First-principles data

[PET-OMat-S (machine-learned potential)] Ni2AuIn4 (space group R-3m): volume per atom = 20 Å3/atom